At the r2SCAN meta-GGA level, a neutral Y vacancy defect (VY) (7-fold site) in rhombohedral Y4RuIr2 (R-3m, rhombohedral) (28 atoms/cell) shows a mean outward displacement of first-shell atoms from the defect site of 0.063 Å and a maximum displacement of a host atom from its unrelaxed position of 0.304 Å. At the DFT-LDA level, hexagonal La6InSn2(10-10) (P-62m, hexagonal) (slab thickness = 15.0 Å) shows a mean density of states in a window of roughly ±0.2 eV centred on EF of 1.540 states/eV per atom. According to DFT (PBEsol), Br substituting for Te in Pt3Bi4Te2 (P31m) (1 in 6) has a mean density of states in a window of roughly ±0.4 eV centred on EF of 0.451 states/eV per atom. According to MGGAC, monoclinic K2Al2SeSTe2 (C2, monoclinic) has a direction-averaged hole mass mh (harmonic mean) of 1.214 m0.